PBE0-D3(BJ) gives the gas-phase reaction Zn(SH)2 → Zn(SH) + SH a Zn-L bond length in the reactant (L = leaving ligand, bound through S) of 2.144 Å, a total Wiberg-Mayer bond index to the leaving ligand of 0.58, a relaxed bond stiffness (inverse compliance) of the bond being cleaved of 220 N/m, a q_Bader(LG), reactant (LG = leaving group) of -0.43 e and an electronic dissociation energy to unrelaxed fragments of 355 kJ/mol.